First-principles data

1. LaCu2Ga3 [P6/mmm], neutral Cu interstitial, 36-atom cell, from the pure elements: PET-MAD-S 1.6 (machine-learned potential) formation energy E_f 1.9 eV
2. Cd5Hg3Se6Te2 [#1], Bi_{Te} (next to 2 Cd and 2 Hg), 1/4 substitution: LDA (remark: doubtful: it includes the strain energy of another functional's geometry) energy of substitution 1.4 eV